H2InI2Br3 (space group P1) by MACE-MPA-0+D3(BJ) (machine-learned potential) => volume per atom 33 Å3/atom
LaAg4Ba (space group F-43m) by DFT-HSE06 => volume per atom 25 Å3/atom
Nb2Co3Pd (space group C2) by DFT-PBEsol => volume per atom 13 Å3/atom
GaZn2Cd (space group P4/mmm) by PET-MAD-S 1.6 (machine-learned potential) => volume per atom 18 Å3/atom
ordered SnS1.5Te0.25Se0.25 (space group Cm) by optPBE-vdW => volume per atom 27 Å3/atom
Zn4OS3 (space group Pmn2_1) by AM05 => volume per atom 17 Å3/atom
SnCdPb2Te4 (space group R-3m) by DFT-r2SCAN => volume per atom 32 Å3/atom
Sr3GeO5 (space group P-43m), under an applied pressure of 20 GPa by DFT-HSE06 => volume per atom 14 Å3/atom